Simulation summary

Task: estimate the r2SCAN meta-GGA result for Gd3Lu5O12 in P1.
Answer: nearest neighbours (Lu–O) 2.19 Å and nearest neighbours (Gd–O) 2.25 Å

Q: What does r²SCAN+rVV10 give for Rb4Pm3TmS8 in R-3m?
A: The energy above hull is 6 meV/atom and the density is 4.46 g/cm³.

Q: What does r2SCAN meta-GGA give for Ti2GaN in R3m?
A: The mean Bader charge (Ti) is 1.40 e, the mean Bader charge (Ga) is -0.92 e and the mean Bader charge (N) is -1.89 e.

Q: What does r²SCAN+rVV10 give for Y6RuI10 in P-1?
A: The mean Bader charge (Y) is 1.70 e, the mean Bader charge (Ru) is -2.97 e and the mean Bader charge (I) is -0.72 e.

Task: estimate the r2SCAN meta-GGA result for YAu3In in Pmmn.
Answer: plasma frequency 4.72 eV, rms Fermi velocity 6.97 ×10⁵ m/s, resistivity times mean free path 16.5 ×10⁻¹⁶ Ω m², lowest plasma frequency 4.45 eV, highest plasma frequency 5.07 eV and resistivity times mean free path along best axis 14.0 ×10⁻¹⁶ Ω m²

Task: estimate the r2SCAN meta-GGA result for Tb4MgIr in F-43m.
Answer: colour CIELAB (L*) 79, colour CIELAB (a*) -3, colour CIELAB (b*) -1 and colour CIELAB (C*) 3

Task: estimate the r²SCAN + SOC result for Ag2GaBSe4 in I-4.
Answer: valence spin splitting 69 meV, valence spin splitting coefficient α 0.50 eV Å and conduction spin splitting 0.00 meV

Q: What does r2SCAN meta-GGA give for Sc10C3Bi4 in I4/mmm?
A: The colour CIELAB (L*) is 64, the colour CIELAB (a*) is 1, the colour CIELAB (b*) is -5 and the colour CIELAB (C*) is 5.